Simulation summary

Calculations on a neutral Sn vacancy (site 1 of 2) in Ti12InSn3 (space group Pmmm) (32-atom cell, from the pure elements) with DFT (LDA) (remark: doubtful: it includes the strain energy of another functional's geometry) yield a formation enthalpy of 4.69 eV.